Task: estimate the r2SCAN on HSE06 geometries result for the B_{Ga}–Ca_{Ga} pair in wurtzite GaN (charge 0, spin 1/2, about Cs symmetry, nucleus: Ga with 4 N at 1.92 to 2.02 Å, 5.25 Å from the atom with the most spin, mean of 2 alike).
Answer: ⁶⁹Ga nuclear quadrupole coupling eQV_zz/h 17.6 MHz and Voronoi atomic spin population ρ 0.000 electrons

Q: What does PBEsol on HSE06 geometries give for Ca_{Ga} in monoclinic Ga2O3 (charge 0, spin 1/2, on the Ga site with 6 O at a mean 2.00 Å, about C1 symmetry, nucleus: Ga with 6 O at 1.94 to 2.07 Å, 2.07 Å from the atom with the most spin)?
A: The ⁶⁹Ga nuclear quadrupole coupling eQV_zz/h is 10.3 MHz and the Voronoi atomic spin population ρ is -0.004 electrons.